Computed values

Crystal & System & Functional & Remark & Infrared intensity (per cell, field normal to the surface) [km/mol] \\
\hline
α-cristobalite SiO$_{2}$(101) with a single-silanol density of 4.9 nm⁻² & band of the umbrella of CH3 bonded to N (2 modes per cell) at the reacting site after the step O-H* + Mo(NtBu)2(NMe2)2 → O-Mo(NtBu)2(NMe2)* + HNMe2, 1.6 nm² per periodic cell & DFT (PBEsol) & not checked against measurements; the product may have lower forms & 0.8 \\